single In adatom on bare CoSi2(111), ending in a Si-Co-Si trilayer by r²SCAN+rVV10 → distance to the closest Co atom at the transition state for the easiest surface hop 2.75 Å, transition-state height above the clean surface's topmost atom, for the lowest-barrier hop 1.93 Å, Bader charge at the transition state of the lowest-barrier hop 0.47 e, abs(μ_spin) on the adatom (Hirshfeld, easiest-hop saddle) 0.00 Bohr magnetons